Formula  Symmetry  System  Functional  Remark  Result
CHf<sub>2</sub>N<sub>2</sub>Ti  I4mm  -1% biaxial strain in the (001) plane  DFT (PBEsol)  -  density of states within about 0.2 eV of the Fermi energy 0.300 states/eV per atom; strain-induced change in total energy 4.759 meV/atom; mean in-plane stress (negative in compression) -7.030 GPa
As<sub>2</sub>In<sub>4</sub>PSb  Pmm2  -  DFT (PBEsol)  doubtful  Debye temperature from elastic constants 215.1 K
aluminum yttrium oxide AlYO<sub>3</sub>  P3m1  -  DFT (PBE)  -  calculated lowest direct band-gap energy E<sub>dir</sub> 3.354 eV
GeO<sub>4</sub>Si  I-4  -  DFT (PBE)  -  effective mass of electrons 1.31 m₀
strontium hafnium lead oxide Sr<sub>2</sub>HfPbO<sub>6</sub>  P4/mmm  -  WC  -  effective mass of electrons 0.20 m₀
lithium tantalum niobium oxide Li<sub>2</sub>TaNbO<sub>6</sub>  R3  +4.5% biaxial strain in the (0001) plane, other dimensions held  DFT (PBE)  -  mean nearest-neighbor separation 1.998 angstrom; minimum first-shell distance around Ta 1.931 angstrom; maximum first-shell Ta–neighbour separation r<sub>max</sub> 2.154 angstrom
indium gallium selenide InGaSe<sub>2</sub>  R3m  +1% biaxial strain in the (0001) plane  PBE+D3(BJ)  -  ε<sub>zz</sub> (z normal to the (0001) plane) -0.696 %
HfO<sub>8</sub>Si<sub>2</sub>Zr  Immm  -  LAK  -  effective mass of electrons 0.62 m₀